| compound | functional | remark | log10 of the upper-bound first-order rate constant (s⁻¹) in the high-pressure limit at 200 °C | log10 of the upper-bound first-order rate constant (s⁻¹) in the high-pressure limit at 300 °C | log10 of the upper-bound first-order rate constant (s⁻¹) in the high-pressure limit at 400 °C |
|---|---|---|---|---|---|
| gas-phase reaction CrCl2 → CrCl + Cl | a collision-limit estimate on ωB97M(2)//PBE0-D3(BJ) | not checked against measurements | -26.3 | -18.9 | -13.8 |